Computed values

| Crystal | Space group | System | Method | Remark | Result |
|---|---|---|---|---|---|
| InP | F-43m | ordered alloy with Si on 1 of 8 P sites, neutral In8P7Si cell of symmetry F-43m, in tension along [111], other stresses relaxed | PBEsol | not checked against measurements; earlier instabilities weren't tested | ideal tensile strength (first maximum of the true stress) 12.2 GPa; ε_eng at peak tensile stress 17.5 %; relative change in ideal tensile strength (ITS) compared with the undoped material -2.8 % |
| (101)-oriented alpha-cristobalite SiO2 with a silanol number of 4.9 OH/nm2 (all single silanols) | - | reaction O-H* + AlMe2Cl → O-AlMe2* + HCl (first ligand exchange), periodic cell with a 1.63 nm² cross section | HSE06-D3(BJ)//r²SCAN+rVV10 with a ωB97M-V cluster correction | r2SCAN+rVV10 missed its lab check on barriers | activation barrier, largest rise from a minimum to a saddle 0.69 eV; ΔE_TS (vs. separated reactants) -0.77 eV; backward barrier from an intermediate 0.53 eV; overall E_a (max. rise from any state to a later state, incl. desorption) 0.69 eV |
| 6-atom Au nanocluster on bare Si-Co-Si-terminated CoSi2(111) | - | most stable cluster geometry obtained, surface reaction not included | RPBE | the same calculation in r2SCAN+rVV10 missed its lab check | average adatom–adatom binding energy per atom of the cluster, isolated-adatom reference (positive = attractive) -0.29 eV; energy per atom above the bulk-metal reference -0.17 eV; cluster binding energy per atom with respect to atoms in vacuum (> 0 if bound) 2.63 eV; energy cost of dividing into two surface-bound clusters with 4 and 2 atoms -0.09 eV; energy cost of dividing into two surface-bound clusters with 3 and 3 atoms 0.11 eV |
| amorphous Ir36Ta24N40 | - | melt-quenched, atoms at rest | PBEsol + Kubo-Greenwood | the same calculation in r2SCAN missed its lab check on glasses; the true value may be far higher, owing to localization; some light atoms bonded to each other; its elements have begun to separate, so it may depend on the cell's size; not fully relaxed; a learned potential made the glass | residual resistivity ρ_0 346 μΩ cm |
| the aqueous cleavage of the Ta-O bond of TaO(OH)2-OTaO(OH)2 (a cluster model of Ta2O5) by HF2⁻ | - | 2 further explicit waters, etchant at 1 mol/L, a path on which the metal first binds the new group | LC-ωPBE-D3(BJ)/SMD//B3LYP-D4 | this method missed its lab check; includes the metal's uptake of water; the metal may hold too few waters; forms with a further bridge, which can be much lower, were left out | free energy of the pre-reaction complex with respect to the isolated reactants at 25 °C -42.1 kJ/mol; ΔG(INT1) at 25 °C relative to separated reactants (scissile bond intact, incoming non-water ligand coordinated to the metal) -101.9 kJ/mol; Gibbs free energy of TS2 (Ta–F bond formation) relative to the separated reactants at 25 °C -90.8 kJ/mol; second-intermediate free energy referenced to the free reactants (bond not yet broken, entering group other than water bonded to the metal, 25 °C) -149.6 kJ/mol; free energy of the third transition state (Ta-O bond breaking) with respect to the isolated reactants at 25 °C -77.0 kJ/mol; relative Gibbs energy of the post-reaction complex (25 °C, separated reactants as zero) -104.0 kJ/mol |
| an uncharged 180° domain wall in an SnS-type monolayer of Sn2SSe (Sn and S above, Sn and Se below) | - | started on a row with a lower metal, two walls per 6 cells | LDA | not checked against measurements; the wall may be at a saddle, and functionals differ widely | domain wall energy (negative if stripe domains are favored) 7.63 meV/Å; polar displacement ratio u_max/u_0 (peak between walls over uniform layer) 0.53 |
| amorphous In-Ga-Zn-O (In:Ga:Zn = 4:1:1) | - | H atom (neighbours Ga at 1.79 Å (which has 4 O), In at 1.84 Å (5 O); nearest O at 2.47 and 2.49 Å) at an O vacancy with one H 4.2 Å away (charge 0; as H on metal; the missing O was bonded to 1 In and 2 Ga; the metals nearest to the vacant site are In at 1.9 Å, Zn at 2.0 Å, In at 2.4 Å, In at 2.5 Å and Ga at 3.4 Å) | HSE06 on r²SCAN geometries | not checked against measurements; a learned potential made the glass; the structure isn't a minimum in HSE06; this form is never the stable one in HSE06 | ¹H isotropic hyperfine coupling constant 8.0 MHz; principal value of A(¹H) with the smallest magnitude 7.2 MHz; A_mid(¹H) (hyperfine principal value of intermediate magnitude) 7.4 MHz; ¹H hyperfine coupling tensor principal component (largest in magnitude) 9.3 MHz |
| SiH3CH3 on Si-terminated PtSi(011) (cell axes b < a < c) pre-covered with 7.6 F/nm² | - | simulation cell of 1.58 nm² in the surface plane | RPBE//rev-vdW-DF2 | the same calculation in rev-vdW-DF2 missed its lab check on clean surfaces; the surface itself rearranges; the layer rearranges into a lower form than its reference; it may split as it lands; the layer has a lower arrangement that the search missed; may include a further rebuilding of the surface | binding energy to the surface (negative if bound) 0.26 eV |
| hydroxylated α-Al2O3(0001) surface with 15.3 bridging OH groups per nm² | - | surface O atom (bonded to 2 Al, and to Al of the adsorbate; level with the adsorbate-free surface's top heavy atom; one of 3 alike) beside the adsorbed product of the step O-H* + (O)2AlEt* → (O)3Al* + C2H6 (earlier: AlEt3 monomer binds at O-H and loses Et as C2H6, then the grafted group loses Et as C2H6 to another O-H), θ = 0.73 nm⁻² | r²SCAN ΔSCF on r²SCAN+rVV10 geometries | its lab check passed, but had no case like this; the product may have lower forms | binding energy E_b of the oxygen 1s level with respect to the vacuum level of the surface without adsorbates (calibrated to one measured line) 533.99 eV; O 1s CLS relative to the substrate component -0.25 eV; O 1s BE shift from the substrate line (initial-state part only) -0.75 eV; final-state term of ΔE_B(O 1s) relative to the substrate peak 0.50 eV |
| wurtzite AlN | P63mc | Hf on Al's site next to Ti on Al's site, charge +1, spin 1/2, about Cs symmetry, nucleus: Al with 4 N at 1.86 to 1.89 Å, 3.24 Å from the atom with the most spin, mean of 2 alike | DD-PBE0 on HSE06 geometries | the isotropic part lacks core polarization | isotropic ²⁷Al HFCC 4.44 MHz; ²⁷Al anisotropic hyperfine constant b (A∥ = a + 2b) 0.73 MHz |
| splitting of Si(CH3)(OH)2-NHSiH3 (model cluster for SiCN) at its Si–N bond by the HF2⁻ anion together with the NH4⁺ cation in aqueous medium | - | with 3 extra water molecules treated explicitly, 1 mol L⁻¹ preassembled etchant, via an associative pathway | ωB97M-V/SMD//B3LYP-D4 | this method missed its lab check; ωB97M-V's Si-N barriers are far below those from measured etch rates | ΔG‡ at 25 °C (maximum rise in G from the reactants or any prior minimum) 61.2 kJ/mol; per-bond log10 TST rate (rate in s⁻¹) for 1 M preassociated etchant at T = 25 °C 2.1 |
| Rh–CO bond cleavage in adsorbed Rh(CO), giving Rh* + CO*, on Rh(100) | - | - | optB88-vdW//rev-vdW-DF2 | this method puts whole depositions too far uphill | reaction energy at infinite separation of the adsorbed species -0.16 eV |
| amorphous form of In2O3 | - | O atom (bonded to 4 In; 3.77 Å from the defect) at interstitial H (charge +1; as a hydroxyl; nearest metals In at 2.4 Å, In at 2.6 Å, In at 2.7 Å, In at 2.9 Å and In at 3.0 Å) | HSE06 on r²SCAN geometries | such values missed their lab check; a learned potential made the glass | ¹⁷O QCC (C_Q) 1.80 MHz |
| gaseous SiMe(NCO) | - | name: (isocyanato)(methyl)silicon | G0W0@ωB97X-D3(BJ)//ωB97X-D3(BJ) | - | binding energy of occupied level 7, counted from the highest, with levels of like energy grouped 17.4 eV; binding energy of occupied level 8, counted from the highest, with levels of like energy grouped 19.4 eV |
| LaF3(0001) facet | - | ligand transfer F* + SiHCl(CH3)2 → H* + SiFCl(CH3)2, which hands H to a top La atom (originally bonded to 9 F), lateral cell area of 1.33 nm² | ωB97M-V//r²SCAN+rVV10 | r2SCAN+rVV10 missed its lab check on barriers; a higher saddle may lie on the way; a lower path may exist; the barrier may be largely the molecule's release from another site; the saddle covers only a later part of the step; the saddle covers only part of the step | backward barrier from the adsorbed product state 0.13 eV |
| RP Ba4Zr3O10 | - | (001) film at 0% in-plane biaxial strain, SG Cmce, lattice vectors along the undistorted RP cell, a ≤ b | PBEsol | the same calculation in PBEsol on the r2SCAN+rVV10 structure missed its lab check; its symmetry isn't settled | a-axis high-frequency permittivity ε_∞ 4.75; bb component of the electronic dielectric tensor 4.75; ε_∞ along c 4.77 |
| thermal ALD of Cu on Cu(111) from [CuI]3, then CH3CH2I, then H2 | - | doses: 10 Pa for 2 s then 100 Pa for 10 s then 100 Pa for 10 s, with 5 s purges | a mean-field microkinetic model on optB88-vdW//rev-vdW-DF2 (worse than guessing on published processes) | this model missed its lab check; growth may be false or begin too cold, as the functionals may put it too far downhill | onset temperature of the ALD window in a scan from 50 to 400 °C 275 °C; maximum ALD window temperature in a 50–400 °C scan 300 °C |
| Ta(NMe2)5 adsorbed on aminated monoclinic HfO2(001), with 3.8 bridging NH2 and 3.8 bridging OH per nm² | - | coverage 0.95 × 10¹⁴ cm⁻², molecular state | r²SCAN+rVV10 | not checked against measurements; the surface is metastable, as it has a lower form | ΔE_ads (negative means binding) -1.13 eV |
| α-Ga2O3 (R-3c) with F on 2.08% of the O sites (1.3×10²¹ cm⁻³) | - | periodic array of neutral dopants, at the undoped r2SCAN lattice, no spin-orbit coupling | TASK on r²SCAN geometries | the same calculation in HSE06 missed its lab check | optical effective mass along the c axis (undoped host, rigid bands, same electron concentration) 0.465 m0; optical mass tensor component normal to c for undoped host bands rigidly filled to the same electron density 0.438 m0 |
| near-surface diffusion of N away from the bulk in Al/Ru-terminated RuAl(110) | - | 1.3 N nm⁻², initial state: lowest-energy site 2.15–4.3 Å deep, final state: lowest-energy site ≤ 2.15 Å deep | RPBE + harmonic transition-state theory on rescaled rev-vdW-DF2 geometries and vibrations | not checked against measurements | lg(k/s⁻¹) at 200 °C -0.1; lg(k/s⁻¹) at 300 °C 2.2; lg(k/s⁻¹) at 400 °C 3.9 |
| gaseous Mo(NtBu)2Br2 | - | name: dibromobis(tert-butylimido)molybdenum | G0W0@ωB97X-D3(BJ)//ωB97X-D3(BJ) | not checked against measurements | binding energy of occupied level 19, counted from the highest, with levels of like energy grouped 22.7 eV; binding energy of occupied level 20, counted from the highest, with levels of like energy grouped 23.2 eV; binding energy of occupied level 21, counted from the highest, with levels of like energy grouped 23.3 eV; binding energy of occupied level 22, counted from the highest, with levels of like energy grouped 27.1 eV |
| pristine anatase TiO2(101) | - | C atom (bonded to 2 O and C) of intact adsorbed EtCOOH, θ = 0.86 nm⁻² | r²SCAN ΔSCF on r²SCAN+rVV10 geometries | not checked against measurements; less sure, as electrons probably drifted into a level that the hole pulls down | ΔE_B(C 1s) vs. CH3CH2COOH(g) (C atom bonded to 2 O atoms and to C) -0.22 eV; final-state (screening) part of the C 1s shift (relative to C bonded to 2 O and C in gaseous EtCOOH) -1.73 eV |
| Ta(NMe2)5 adsorbed on bare Pd(111) | - | coverage 0.95 per nm², intact | vdW-DF2 | the same calculation in r2SCAN+rVV10 missed its lab check; partly dissociated, with a bond stretched by over 18% | ΔE_ads (negative means binding) -1.14 eV |
| bare Re(0001) | - | ordered monolayer of the carboxylic acid C11H5F17O2 (R-COOH → RCOO* + ½ H2, R = 1H,1H,2H,2H-perfluorodecyl), 3.05 molecules per nm², 1 per cell | rev-vdW-DF2 | not checked against measurements | monolayer formation energy per molecule from the uncoated substrate and the vapor (negative values favorable) -2.01 eV; area-normalised energy of reaction between the uncoated substrate and the vapour (negative when exothermic) -6.1 eV/nm²; Φ_bare 5.26 eV |